First-principles data

With HSE06 on r²SCAN geometries, we obtain for an In atom (neighbours O at 2.04, 2.09, 2.12, 2.17 and 2.22 Å; H at 2.45 Å; nearest metal Zn at 2.91 Å; 2.45 Å from the defect) at interstitial H (charge 0; as H on metal; nearest metals Zn at 1.7 Å, In at 2.4 Å, Ga at 2.5 Å, Ga at 2.6 Å and In at 3.0 Å) in InGaZnO4 (amorphous, quench rate = 3 K/ps) (remark: a learned potential made the glass; this form is never the stable one in HSE06) a l = 0 component of the spin population in the atom's PAW augmentation sphere of -0.005 electrons, a p-orbital spin population in the atom's PAW sphere of -0.006 electrons and a d contribution to the atomic spin moment inside the PAW sphere of 0.001 electrons.